Calculated properties

## ZnAg<sub>2</sub>Cl<sub>4</sub> in I-42m, tetragonal
r²SCAN+rVV10 results
static dielectric constant: 7

## Cs2ZrO3 in Cmcm
r²SCAN+rVV10 results
static dielectric constant: 12

## BeKF<sub>3</sub> in Pnma, orthorhombic
r²SCAN+rVV10 results
static dielectric constant: 5

## CaAl2Si2-type Cd<sub>2</sub>BaAs<sub>2</sub>
r²SCAN results
static dielectric constant: 21

## CsBO<sub>2</sub> in Cmc2<sub>1</sub>, orthorhombic
r²SCAN results
static dielectric constant: 6

## beta-TaBiO<sub>4</sub>
HSE06 results
static dielectric constant: 50
experimental value: TaBiO4 (phase not stated): static permittivity 43.5 (ceramic, at microwave frequency)

## TlKTe<sub>2</sub> in P6<sub>3</sub>/mmc, hexagonal
r²SCAN+rVV10 results
static dielectric constant: 11

## GaOCl in Pca21
r²SCAN+rVV10 results
static dielectric constant: 7

## Rb2KScF6 in I4/m
r²SCAN results
static dielectric constant: 8

## Ti<sub>2</sub>Rb<sub>2</sub>O<sub>5</sub> in C2/m, monoclinic
HSE06 results
static dielectric constant: 11

## HfPbO<sub>3</sub> in R3m, rhombohedral
r²SCAN results
static dielectric constant: 44
experimental value: HfPbO3 (perovskite): static permittivity 100

## GaMg<sub>2</sub>CaN<sub>3</sub> in R3m, rhombohedral
r²SCAN results
static dielectric constant: 12